First-principles data

Compound & Symmetry & System & Functional & Remark & Result & expt. \\
\hline
Ti4Mo5 & I4/mmm & - & rMS-RPBEl & - & DOS near E$_F$ (about ±0.4 eV) 1.116 states/eV per atom & - \\
Cr$_3$Al & Pm$\bar{3}$n & lead substitutional on aluminum, sublattice concentration 1/8 & r²SCAN+rVV10 & - & DOS near E$_F$ (about ±0.4 eV) 0.687 states/eV per atom & - \\
YV6Sn6 & P6/mmm & - & GGA-PBEsol & - & DOS near E$_F$ (about ±0.4 eV) 0.635 states/eV per atom & - \\
CaPdCuZn & R3m & Sr substituting for Ca, 1 in 8 & WC & - & DOS near E$_F$ (about ±0.4 eV) 0.411 states/eV per atom & - \\
ZrFeCo4 & F-43m & - & HSE & - & DOS near E$_F$ (about ±0.4 eV) 0.403 states/eV per atom; spin polarisation of the electronic states near the Fermi level -10.36 %; maximum site-projected spin moment 3.321 μ_B & - \\
Sr$_3$Ta$_2$O$_7$ & I4/mmm & neutral tantalum vacancy, 24-atom supercell & GGA-PBEsol & - & DOS near E$_F$ (about ±0.4 eV) 0.398 states/eV per atom & - \\
CaTi2O4-type Fe$_3$O$_4$ & - & - & r²SCAN & not the ground state & DOS near E$_F$ (about ±0.4 eV) 0.307 states/eV per atom; spin polarisation of the electronic states near the Fermi level -96.01 %; maximum site-projected spin moment 3.948 μ_B & Fe3O4 (Fd-3m): ordered moment 3.82 μB (for Fe, A site, polarized neutron diffraction) \\
TiNi$_4$Cu$_3$ & Fmmm & - & DFT-LDA & - & DOS near E$_F$ (about ±0.4 eV) 0.627 states/eV per atom & - \\
Sc4Pt2PdAg & R-3m & neutral Ag vacancy, 32-atom cell & BEEF-vdW & - & DOS near E$_F$ (about ±0.4 eV) 0.784 states/eV per atom & - \\
TiRuNiAl & Pmmm & - & r²SCAN+rVV10 & - & DOS near E$_F$ (about ±0.4 eV) 0.641 states/eV per atom & - \\
Sc$_2$MoAl$_3$ & R$\bar{3}$m & neutral antisite scandium on the aluminum sublattice, 24-atom supercell & r²SCAN & - & DOS near E$_F$ (about ±0.4 eV) 0.759 states/eV per atom & - \\
CaPdIn & P31m & platinum substitutional on palladium (next to 3 Ca and 6 In), sublattice concentration 1/9 & HSE & - & DOS near E$_F$ (about ±0.4 eV) 0.403 states/eV per atom & - \\
L12 AuCu3 & Pm-3m & W substituting for Au, 1 in 8 & HSE & - & DOS near E$_F$ (about ±0.4 eV) 0.280 states/eV per atom & - \\
Hf$_2$Te & C2/m & - & HSE & - & DOS near E$_F$ (about ±0.4 eV) 0.503 states/eV per atom & - \\
SrMg$_5$In$_2$ & Immm & tin substitutional on indium, sublattice concentration 1/6 & HSE & - & DOS near E$_F$ (about ±0.4 eV) 0.316 states/eV per atom & - \\
In$_4$AlN$_2$As$_3$ & Cm & - & GGA-PBEsol & - & DOS near E$_F$ (about ±0.4 eV) 0.132 states/eV per atom & - \\